We ran r2SCAN+rVV10 on an unsupported 6-cation-layer (010) slab cleaved from ferroelectric o-HfO₂ (Pca21) (bulk P along [001], H₂O surface density of 1 per 26 Å² on each of the two faces) (remark: not checked against measurements) and found that its E_form from bulk monoclinic P21/c and free molecular H₂O at 0 K is 326.7 meV per cation and its parent-crystal ΔE vs. bulk monoclinic (P21/c) is 44.8 meV per cation.
When a free-standing (010) film of 6 cation layers cut from monoclinic (P21/c) ZrO2 (with 3 H2O taken up on each face per 27 Å² cell) is calculated with r2SCAN on r2SCAN+rVV10 geometries (remark: not checked against measurements), the E_form from bulk monoclinic P21/c and free molecular H₂O at 0 K is -154.6 meV per cation.
We ran PBEsol on r2SCAN+rVV10 geometries on a free-standing Hf₀.₅Zr₀.₅O₂ slab (parent phase: monoclinic P21/c, orientation: (001), cation layers: 8) (interleaved Hf and Zr planes, top and bottom surfaces each with 2 H₂O adsorbed per 27 Å² cell) (remark: not checked against measurements) and found that its E_form from bulk monoclinic P21/c and free molecular H₂O at 0 K is -29.1 meV per cation and its parent-crystal ΔE vs. bulk monoclinic (P21/c) is 0.1 meV per cation.